First-principles data

F2N2Zn (C2/m, No. 12); rVV10 (remark: without LO-TO splitting); highest phonon wavenumber at q = 0 (without LO–TO splitting) 2323 cm-1
caesium tantalate (Cmmm, No. 65); DFT-LDA (remark: doubtful: it includes the strain energy of another functional's geometry); heat of formation -2.83 eV atom⁻¹
K2Na2O4Si (C2/m, No. 12); DFT (PBEsol) (remark: doubtful); ⟨ε_∞⟩ 4.135; directionally averaged long-wavelength refractive index 2.033
BGa3NP3 (Amm2, No. 38); r2SCAN meta-GGA; heat of formation -0.38 eV atom⁻¹
IrRu3 (P6_3/mmc, No. 194); DFT (PBEsol); electronic density of states near the Fermi level (within about 0.4 eV) 0.824 states/eV per atom; G_H 215.2 GPa; Young's modulus E in the Hill approximation 539.1 GPa; elastic constant C11 659.7 GPa; elastic constant C12 211.9 GPa; elastic constant C13 196.9 GPa
ordered Si0.4Ge0.6 (R3m, No. 160); HSE12; theoretical electronic band gap 1.27 eV; vs experiment: Si0.4Ge0.6 (alloy, amorphous): optical gap = 1.41 eV (film, hydrogenated alloy)
Ba3O9Sc2Zr (P-3m1, No. 164), +4.5% biaxial strain in the (11-20) plane, other dimensions held; HSE06 hybrid DFT; theoretical electronic band gap 0.00 eV
Ti3N4 (R-3m), on the lattice of Zr3N4; BEEF-vdW (remark: without LO-TO splitting); highest phonon wavenumber at q = 0 (without LO–TO splitting) 529 cm-1
CdGa4P4Se (R3m, No. 160), +1.8% shear strain between [1-100] and [11-20]; DFT (PBEsol); theoretical direct gap E_g,dir 1.138 eV
Fe4PdTi (F-43m, No. 216), on the lattice of ZrFe4Pd; MACE-MPA-0 (machine-learned potential) (remark: without LO-TO splitting); highest phonon wavenumber at q = 0 (without LO–TO splitting) 252 cm-1
Co2NiSn4 (R-3m); r²SCAN+rVV10; atomic volume 17.7 A^3/atom
Ge2PbSn (P-4m2, No. 115); DFT-LDA; atomic volume 29.1 A^3/atom